DFT results

glassy Ta$_{0.74}$Mg$_{0.19}$Al$_{0.07}$O$_{2.15}$ / r2SCAN+rVV10 (remark: a learned potential made the glass) / Cahill-Pohl lower limit to the thermal conductivity at room temperature 0.86 W/mK / high-temperature limit of the Cahill-Pohl minimum thermal conductivity 0.94 W/mK / longitudinal acoustic (LA) sound velocity v$_{LA}$ 4.47 km/s / v$_{T}$ 2.42 km/s
amorphous Sb14Sn10Te76 / r2SCAN+rVV10 (remark: a learned potential made the glass; its conductivities tend to be high) / Cahill-Pohl lower limit to the thermal conductivity at room temperature 0.24 W/mK / high-temperature limit of the Cahill-Pohl minimum thermal conductivity 0.24 W/mK / longitudinal acoustic (LA) sound velocity v$_{LA}$ 2.25 km/s / v$_{T}$ 1.19 km/s
glassy Si$_{0.56}$Mg$_{0.39}$Ti$_{0.05}$O$_{1.61}$ / r2SCAN+rVV10 (remark: a learned potential made the glass) / Cahill-Pohl lower limit to the thermal conductivity at room temperature 1.2 W/mK / high-temperature limit of the Cahill-Pohl minimum thermal conductivity 1.4 W/mK / longitudinal acoustic (LA) sound velocity v$_{LA}$ 6.41 km/s / v$_{T}$ 3.57 km/s
amorphous Ge31Te48Se21 / r2SCAN+rVV10 (remark: a learned potential made the glass; its conductivities tend to be high) / Cahill-Pohl lower limit to the thermal conductivity at room temperature 0.25 W/mK / high-temperature limit of the Cahill-Pohl minimum thermal conductivity 0.25 W/mK / longitudinal acoustic (LA) sound velocity v$_{LA}$ 2.22 km/s / v$_{T}$ 1.22 km/s
glassy zinc indium gallium oxide (In/(Zn+In+Ga) = 0.29, Ga/(Zn+In+Ga) = 0.14) / r2SCAN+rVV10 (remark: a learned potential made the glass) / Cahill-Pohl lower limit to the thermal conductivity at room temperature 0.92 W/mK / high-temperature limit of the Cahill-Pohl minimum thermal conductivity 1.0 W/mK / longitudinal acoustic (LA) sound velocity v$_{LA}$ 5.00 km/s / v$_{T}$ 2.45 km/s
glassy Ta$_{0.77}$Ti$_{0.16}$Nb$_{0.07}$O$_{x}$ / r2SCAN+rVV10 (remark: a learned potential made the glass) / Cahill-Pohl lower limit to the thermal conductivity at room temperature 0.81 W/mK / high-temperature limit of the Cahill-Pohl minimum thermal conductivity 0.88 W/mK / longitudinal acoustic (LA) sound velocity v$_{LA}$ 4.28 km/s / v$_{T}$ 2.37 km/s
glassy La$_{0.92}$Hf$_{0.08}$O$_{x}$ / r2SCAN+rVV10 (remark: a learned potential made the glass) / Cahill-Pohl lower limit to the thermal conductivity at room temperature 0.68 W/mK / high-temperature limit of the Cahill-Pohl minimum thermal conductivity 0.73 W/mK / longitudinal acoustic (LA) sound velocity v$_{LA}$ 4.37 km/s / v$_{T}$ 2.14 km/s
glassy Ge$_{0.45}$Se$_{0.39}$Ga$_{0.16}$ / r2SCAN+rVV10 (remark: a learned potential made the glass; its conductivities tend to be high) / Cahill-Pohl lower limit to the thermal conductivity at room temperature 0.47 W/mK / high-temperature limit of the Cahill-Pohl minimum thermal conductivity 0.49 W/mK / longitudinal acoustic (LA) sound velocity v$_{LA}$ 3.50 km/s / v$_{T}$ 1.99 km/s